First-principles data

1. methylated a-SiO2 representing SiOCH, with surface densities of 2.8 nm⁻² for Si-CH3 and 1.4 nm⁻² for OH, MoO2Br2 adsorbed, surface cell area 1.45 nm²: transition-state theory on ωB97M-V//r2SCAN+rVV10 (remark: not checked against measurements; one patch of a glass that a learned potential made; the slab may have a lower form) Arrhenius Ea for molecular desorption at 250 °C 0.61 eV, log10(k_des/s⁻¹) for molecular desorption at 150 °C 10.2, log10(k_des/s⁻¹) for molecular desorption at 250 °C 11.6, log10(k_des/s⁻¹) for molecular desorption at 350 °C 12.5, log10(k_des/s⁻¹) for molecular desorption at 450 °C 13.1
2. CH3C(CH3)NH* on Mo(321): detailed balance with unit sticking on rev-vdW-DF2 (remark: this method missed its lab check on binding energies) base-10 logarithm of the desorption rate constant in s⁻¹ at 200 °C -6.9, base-10 logarithm of the desorption rate constant in s⁻¹ at 300 °C -2.6, base-10 logarithm of the desorption rate constant in s⁻¹ at 400 °C 0.3
3. monoclinic hafnium oxide [P2_1/c], C(O)-N(O) complex, ground-state configuration in each charge state: HSE06 (remark: not checked against measurements) ΔE^f (q = +3, EF = Ev, hydrostatic, ΔV/V0 = -1.5%) 72 meV, ΔE^f (q = +3, EF = Ev, hydrostatic, ΔV/V0 = +1.5%) -129 meV, E_form(ε_biax = -2%) − E_form(ε_biax = 0), (001) plane, q = +3, EF = EV 26 meV, E_form(ε_biax = +2%) − E_form(ε_biax = 0), (001) plane, q = +3, EF = EV -226 meV, ΔEf (q = +3, EF = E_VBM) at -1% strain under uniaxial stress along [100] -40 meV, ΔEf (q = +3, EF = E_VBM) at +1% strain under uniaxial stress along [100] 23 meV
4. a-InGaZnO4 obtained at a quenching rate of 3 K ps⁻¹, Ga atom (bonded to 4 O; 2.65 Å from the defect) at interstitial H (charge -1; as H on metal; nearest metals Ga at 1.7 Å, Zn at 1.9 Å, Ga at 2.4 Å, Ga at 2.6 Å and Ga at 3.2 Å): r2SCAN (remark: such values missed their lab check; a learned potential made the glass; usually not the lowest form at this charge) ⁷¹Ga C_Q 18.3 MHz, η (EFG) 0.60
5. CH3C(CH3)C(CH3)CH3* → CH3C(CH2)C(CH3)CH3* + H* on Ru(10-11): harmonic transition-state theory on optB88-vdW//rev-vdW-DF2 (remark: the same calculation in rev-vdW-DF2 missed its lab check on barriers) log10 of the forward rate coefficient in s⁻¹ at 200 °C 9.5, log10 of the forward rate coefficient in s⁻¹ at 300 °C 10.0, log10 of the forward rate coefficient in s⁻¹ at 400 °C 10.3, 300 °C reverse rate constant per site at unit coverages, log10(k/s⁻¹) 4.8, log10 of the reaction probability per gas-surface collision at 300 °C 0.0
6. W(CH3)2(CH)* on W(110): optB88-vdW//rev-vdW-DF2 (remark: the same calculation in rev-vdW-DF2 missed its lab check) formation energy referenced to solid W and gas-phase CH4 and H2 1.25 eV
7. CHC adlayer/HfSi(210) (Si-terminated, b < c < a), supercell area of 1.07 nm²: rev-vdW-DF2 (remark: not checked against measurements) integral formation energy per adsorbate at 6.5 nm⁻², CH4(g)/H2(g) references 3.16 eV, integral formation energy per adsorbate at 7.5 nm⁻², CH4(g)/H2(g) references 3.22 eV, integral formation energy per adsorbate at 8.4 nm⁻², CH4(g)/H2(g) references 3.43 eV